Computed values

MgZn2-type Cd2Ca | DFT-r2SCAN | formation enthalpy -0.37 eV atom⁻¹